First-principles data

Formula	Symmetry	System	Method	Lattice constant a [Å]	Lattice constant c [Å]	Mean distance from the doped site to its 6 nearest neighbours [Å]	Change in volume per atom [%]
α-boron	R-3m, No. 166	Be on a lattice site (6-fold site), with 2.08% beryllium	DFT-PBEsol	4.868	12.60	1.844	0.807